DFT results

Calculations on orthorhombic Hf-In compound Hf3In5 (Cmmm) with DFT-r2SCAN yield an absorption cross section per particle volume (C_abs/V) for a small sphere immersed in water, 400 to 700 nm of 12 μm²/μm³ and an absorption cross section per particle volume (C_abs/V) for a small sphere immersed in water, 700 to 1350 nm of 4.6 μm²/μm³.
Calculations on PbYF5 (C2/c) with DFT-r2SCAN yield a distance between the nearest yttrium and fluorine atoms of 2.24 Å and a distance between the nearest lead and fluorine atoms of 2.55 Å.
With r²SCAN+rVV10, we obtain for orthorhombic Cd3AsCl3 (Pnma) an energy offset between the first and second valence bands of 0.00 eV.
Calculations on Ti2NiRu (P4/mmm) with DFT-r2SCAN yield a V/N of 14 A^3/atom.